Calculated properties

mBJ gives Na₃S₃SbSe [R3m, No. 160] (biaxial ε∥ = -1.5%, (0001) plane) a CBM effective mass of 1.21 m0.

SCAN predicts that Hg₂STe [P4/mmm, No. 123] has a calculated bandgap of 0.00 eV.